Compound, Space group, Method, Remark, Bulk modulus [GPa]
AsCoO4, "Imma, orthorhombic", GGA-PBEsol, -, 128
BeCd3S2Te2, "R3m, rhombohedral", GGA-PBEsol, -, 53
CaLa3Pt2Si2, "Pm, monoclinic", PET-OMAD-S (machine-learned potential), -, 74
ordered BaSbAs1.5P0.5, "P1, triclinic", MACE-MPA-0 (machine-learned potential), -, 30
Cr3V2W, "Cmmm, orthorhombic", MACE-MPA-0 (machine-learned potential), -, 292
AuZn5, P-62m, HSE, -, 96
Ni3Pt2Si2, "C2/m, monoclinic", SevenNet-0 (machine-learned potential), -, 197
Sr4Cu2O4BrClI2, Amm2, SevenNet-0 (machine-learned potential), -, 20
CdHg5Te6, "P31m, trigonal", PET-OMAD-S (machine-learned potential), -, 38
ordered LiBa0.5Ca0.5Bi, "C2/m, monoclinic", r²SCAN, -, 32
CuIr4Ni3, "Fmm2, orthorhombic", PET-OMat-S (machine-learned potential), -, 249
ordered Si2Se0.25S0.75, "Cm, monoclinic", rev-vdW-DF2, doubtful: it relaxed to a cell whose proportions differ from the given one's by over 8%, 38